DFT results

[PBEsol at r²SCAN's lattice] β-gallia (C2/m, #12), Hf_Ga–H_i pair, q = 0, 6-coordinate Ga site, point group Cs: mean distance from H to 2 Ga neighbours (for the defect's H, 80-site cell, one k-point) = 1.846 Å